First-principles data

Y₂TiO₂N₂ in R3m | r2SCAN | modulus of rigidity 85 GPa | modulus of elasticity 220 GPa
VMo in Imma | r2SCAN | modulus of rigidity 79 GPa | modulus of elasticity 214 GPa
Ca2LuY2Co5C5 in Pmmm | r2SCAN | modulus of rigidity 60 GPa | modulus of elasticity 153 GPa
Co2Rh4Be3Al2 in I4/mmm | PBEsol | modulus of rigidity 107 GPa | modulus of elasticity 275 GPa
BeHgGe₂As₄ in I4̄2m | r2SCAN | modulus of rigidity 42 GPa | modulus of elasticity 104 GPa
InOsO₄ in I4₁md | r2SCAN | modulus of rigidity 68 GPa | modulus of elasticity 183 GPa
SrAgTiNbO₆ in R3 | r2SCAN | modulus of rigidity 46.2 GPa | modulus of elasticity 125 GPa
PbSn6GeS8 in Cm | r2SCAN+rVV10 | modulus of rigidity 19 GPa | modulus of elasticity 47 GPa
Lu₂NiIn₂Sn₄ in Cmmm | r2SCAN | modulus of rigidity 41 GPa | modulus of elasticity 103 GPa
Cr3Mo2O12 in Cm | r2SCAN+U | modulus of rigidity 60 GPa | modulus of elasticity 155 GPa
ordered Rb₀.₅K₁.₅NaAlH₆ in Pn3̄m | r2SCAN | modulus of rigidity 24 GPa | modulus of elasticity 56 GPa
cubic iron diselenide | r2SCAN+rVV10 | modulus of rigidity 112 GPa | modulus of elasticity 261 GPa
FePd₂Ge₃ in Pnma | PBEsol | modulus of rigidity 67 GPa | modulus of elasticity 176 GPa
LiAg2F6 in C2/c | r2SCAN | modulus of rigidity 21 GPa | modulus of elasticity 57 GPa
tellurium dioxide in P2₁/c | r2SCAN+rVV10 | modulus of rigidity 15 GPa | modulus of elasticity 38 GPa [experiment: TeO2 (amorphous): Young's modulus = 50.7 GPa (298 K, ultrasonic); TeO2 (paratellurite, P41212): shear modulus = 19 GPa (298 K, isotropic average)]
Fe₄GaSb₃ in P6₃/mmc | r2SCAN | modulus of rigidity 49 GPa | modulus of elasticity 124 GPa
ZrOsSi in P6̄2m | r2SCAN | modulus of rigidity 119 GPa | modulus of elasticity 304 GPa
Mg₄CoFe₁₀O₂₀ in I4₁/a | r2SCAN+U | modulus of rigidity 74 GPa | modulus of elasticity 195 GPa
Li2NiO2 in P-3m1 | r2SCAN+U | modulus of rigidity 83 GPa | modulus of elasticity 206 GPa
TiV₂N₃ in Immm | r2SCAN | modulus of rigidity 184 GPa | modulus of elasticity 449 GPa
Mn₃N in P6₃22 | r2SCAN | modulus of rigidity 77 GPa | modulus of elasticity 181 GPa
η-Mo₃Mn₃C | PBEsol | modulus of rigidity 139 GPa | modulus of elasticity 364 GPa
Be₃SiB₂ in P4₂/nmc | r2SCAN | modulus of rigidity 193 GPa | modulus of elasticity 415 GPa
Ti₁₂Mn₁₂C₅ in F4̄3m | r2SCAN | modulus of rigidity 98 GPa | modulus of elasticity 219 GPa
MnSi₂B₂O₈ in P1̄ | r2SCAN+U | modulus of rigidity 77 GPa | modulus of elasticity 196 GPa
Nb2B in I4/mcm | r2SCAN | modulus of rigidity 155.6 GPa | modulus of elasticity 381 GPa
CaBi(PO₄)Cl₂ in P1̄ | r2SCAN | modulus of rigidity 15 GPa | modulus of elasticity 37 GPa
CoPdS₂ in C2 | r2SCAN | modulus of rigidity 22 GPa | modulus of elasticity 60 GPa
CoMo₃Te₄ in P1̄ | r2SCAN+rVV10 | modulus of rigidity 27 GPa | modulus of elasticity 68 GPa
Ti₂SiO₆ in P3̄1m | r2SCAN | modulus of rigidity 164 GPa | modulus of elasticity 409 GPa
Mg₄Ni₂SiO₈ in I4/mmm | r2SCAN+U | modulus of rigidity 116 GPa | modulus of elasticity 285 GPa
half-Heusler LiMnAs | r2SCAN+rVV10 | modulus of rigidity 40 GPa | modulus of elasticity 98 GPa